Computed values

| Formula | Space group | Functional | Remark | Adsorption energy of COOH less that of HCOO by RPBE [eV] |
|---|---|---|---|---|
| YCu₆In₆ | Immm, #71 | RPBE | +0.88 eV on another face | 1.454 |